We ran r2SCAN+rVV10 on a CuInP2S6-type monolayer of CuInP2Se6 (at +1% biaxial strain, uniform polarization reversal at fixed lattice, starting with the dipole pointing up, s is the path length over all atoms) (remark: not checked against measurements) and found that its signed offset of the mobile cation above the layer's midplane at s = 0.24 Å is 1.08 Å, its signed offset of the mobile cation above the layer's midplane at s = 0.48 Å is 0.86 Å, its signed offset of the mobile cation above the layer's midplane at s = 0.73 Å is 0.64 Å, its signed offset of the mobile cation above the layer's midplane at s = 1.01 Å is 0.39 Å, its signed offset of the mobile cation above the layer's midplane at s = 1.25 Å is 0.19 Å and its signed offset of the mobile cation above the layer's midplane at s = 1.51 Å is 0.00 Å.